{"formula": "η-W₃Mn₃C", "xc": "r2SCAN", "enthalpy of formation [eV/atom]": 0.0}
{"formula": "strontianite (SrCO₃)", "xc": "HSE06", "computed energy band gap [eV]": 6.5}
{"formula": "Bi1 Br1 S1", "sg": "#62", "lab value": "density 6.83 g/cm³ (298 K, X-ray)", "xc": "r2SCAN+rVV10", "ρ_calc [g/cm3]": 6.28, "decomposition energy ΔEd (compound minus competing phases) [meV per atom]": 30, "cohesive energy (E_coh) [eV/atom]": 2.99}
{"formula": "As1 Mg6 N2 Sb1", "sg": "#123", "xc": "r2SCAN", "me* [m_0]": 0.27}
{"formula": "tungsten beryllium boride (W₃Be₂B₂)", "sg": "#44", "xc": "r2SCAN, from the optical spectrum", "conduction-electron plasma energy [eV]": 5.15}
{"formula": "potassium lead cobalt oxide (KPbCoO₄)", "sg": "#13", "xc": "HSE06", "computed energy band gap [eV]": 2.8}
{"formula": "strontium zinc chloride (SrZnCl₄)", "sg": "#88", "xc": "the Bethe-Salpeter equation (on r2SCAN's bands)", "lowest singlet exciton binding energy from the Bethe–Salpeter equation [eV]": 0.922, "energy offset ΔE of the lowest optically bright exciton from the lowest singlet state [meV]": 0.000, "splitting between the lowest singlet and the first non-dark singlet [meV]": 0.000, "first bright exciton's total oscillator strength [per nm³]": 3.57, "f_osc (first bright exciton, optimal polarization) [per nm³]": 5.4, "exciton singlet–triplet splitting [meV]": 415.4}
{"formula": "silver cadmium gallium telluride (AgCd₂GaTe₄)", "sg": "#121", "xc": "r2SCAN+rVV10", "volume per atom [Å^3/atom]": 32}
{"formula": "barium copper germanide (BaCuGe)", "sg": "#194", "xc": "r2SCAN", "enthalpy of formation [eV/atom]": -0.4}
{"formula": "intermetallic CaY₂Ga₆", "sg": "#191", "xc": "r2SCAN", "enthalpy of formation [eV/atom]": -0.7}
{"formula": "yttrium platinum phosphide (YPtP)", "sg": "#187", "xc": "r2SCAN", "enthalpy of formation [eV/atom]": -1.5}
{"formula": "LiCu2VO4", "sg": "P-42m", "case": "temperature: 900, carriers: electrons, doping: 19", "xc": "r2SCAN", "relative contribution of polar optical phonons to electron scattering in the pure crystal at 900 K [%]": 82, "conduction-band deformation potential [eV]": 1.5, "ε_inf specified in the AMSET settings": 7.8, "static dielectric constant εs (AMSET input)": 11.5, "effective POP energy [meV]": 48, "longitudinal modulus used as AMSET input [GPa]": 126}